DFT results

| Compound | Symmetry | Case | Method | Work function [eV] |
|---|---|---|---|---|
| Al₃PtRu₂ | P4/mmm | (101) surface plane, 8.6 Å slab | r2SCAN+SOC | 3.92 |
| NiSn2 | Pnma | (010) surface, 8.0 Å film | DFT-PBEsol | 4.44 |
| NbMo2 | P-3m1 | (10-10) surface, 11.6 Å film | DFT-PBEsol | 3.99 |
| Ga₂Rh₂Ge | P-3m1 | (10-10) surface plane, 14.3 Å slab | DFT-PBEsol | 4.59 |